At the the bands' velocities (r²SCAN, with PBEsol's spin-orbit correction) level, alpha-Hf shows a plasma energy in r2SCAN of 4.10 eV.
According to r2SCAN meta-GGA, cubic Ni7Pt in Fm-3m has a density of 11.15 g/cm³, an energy above competing phases of 10 meV/atom, a cohesive energy of 4.79 eV/atom and a states at Fermi level of 1.08 per eV per atom.
According to r²SCAN+rVV10, triclinic O34RhTa13 in P-1 has a shear modulus of 91 GPa and a Young's modulus of 232 GPa.
At the B3LYP level, orthorhombic O4Sc2Sn in Pnma shows an electronic permittivity of 5.16, a lowest optical vibration at Γ of -71 cm⁻¹ and a highest vibration at Γ, with the longitudinal shift of 674 cm⁻¹.
At the r2SCAN meta-GGA level, tetragonal ordered HfGe0.5Si0.5Te in P-4m2 shows a bulk modulus of 41 GPa.
At the r²SCANh, of the electrons alone, at long wavelengths level, rhombohedral GeO3Ti in R-3 shows a birefringence of 0.330 and a refractive index of 2.213.
According to r²SCAN+U, triclinic Ca10Cr4O25P2 in P1 (remark: the magnetic order is undecided) has a magnetic moment of 0.1 μB per atom.
According to DFT (PBEsol), hexagonal Al3CuSrZn in P-6m2 has a density of 4.49 g/cm³ and a states at Fermi level of 0.27 per eV per atom.
At the DFT (PBEsol) level, tetragonal ordered Hf0.5Ti0.5NbCN in P4/mmm shows a volume of 11 Å³ per atom.
According to r2SCAN meta-GGA, monoclinic BiC4Ti8 in C2/m has a magnetic moment of 0.0 μB per atom.
According to r2SCAN meta-GGA, monoclinic BrCs2RbS4SiSr in P2_1/c has a volume of 33 Å³ per atom.
According to r²SCANh, orthorhombic Ag2LaNbO9Ti2 in Fmmm has a formation energy of -2.7 eV per atom.